DFT results

Y2RuSi2 (space group P4/mbm) by r2SCAN → theoretical band gap 0.00 eV
TlMgAlI2Br4 (space group C2) by PBEsol → theoretical band gap 2.85 eV
LaScSe2O2 (space group Aea2) by r2SCAN-L → theoretical band gap 0.68 eV
RbLuSe2 (space group R-3m), lattice parameters set to RbLaSe2 values by r2SCANh → theoretical band gap 3.30 eV
AgRhSe2 (space group R-3m) by HSE06 → theoretical band gap 0.43 eV
ScAl3N4 (space group P3m1), +0.5% equibiaxial strain in (0001) by vdW-DF2 → theoretical band gap 2.97 eV
Cs2PbSe2O8 (space group R-3m) by GW (G0W0@r2SCAN) → theoretical band gap 6.11 eV
Tl2Ga2Se3Te (space group R3m) by HSE06+D3(BJ) → theoretical band gap 0.47 eV
ZrNiCuAl (space group F-43m), +1.5% biaxial strain in the (001) plane, other dimensions held by MS-PBEl → theoretical band gap 0.00 eV
Co3Ag2Sn (space group C2/m) by PBEsol+SOC → theoretical band gap 0.00 eV
RbScGeBr6 (space group P312) by r2SCAN+D3(BJ) → theoretical band gap 2.97 eV
AgCu2PS4 (space group Pmn2_1) by BEEF-vdW → theoretical band gap 1.13 eV
NaAlTe2 (space group R-3m) by r2SCAN → theoretical band gap 0.69 eV
Li3AuCl4 (space group R3m) by HSE06 → theoretical band gap 3.00 eV
Cd2Zn3S3Se2 (space group Imm2), +3% biaxial strain in the (010) plane, other dimensions held by r2SCAN → theoretical band gap 1.44 eV
Y4ScInN6 (space group Pm) by HSE06 → theoretical band gap 1.60 eV
GaAl2NAs2 (space group Imm2) by HSE06 (remark: doubtful) → theoretical band gap 0.40 eV
Ba3ZnO4 (space group Cmmm) by HISS → theoretical band gap 3.31 eV
wurtzite AlSb, -0.75% equibiaxial strain in (0001) by r2SCAN → theoretical band gap 1.38 eV [experiment: unstrained AlSb (cubic, F-43m): band gap 1.62 eV (298 K)]
TaVSe5 (space group P-1) by PBEsol → theoretical band gap 0.00 eV
LiAlTe2 (space group P3m1) by PBEsol → theoretical band gap 0.58 eV
Cd3Zn4Se7 (space group R3m) by DD-r2SCANH → theoretical band gap 1.89 eV
CoSn2 (space group I4/mcm), +2.4% strain applied along the [100] axis by HSE06 → theoretical band gap 0.00 eV
VWNbC3 (space group Imm2) by LDA → theoretical band gap 0.00 eV